Within r2SCAN+rVV10 shifted to the HSE06 gap, KLiY2Se4 in Cmcm is found to have an index of refraction along a at a wavelength of 589 nm of 2.57, a refractive index at 589 nm for light polarized along b of 2.50 and a refractive index n in the crystallographic c direction at λ = 589 nm of 2.52.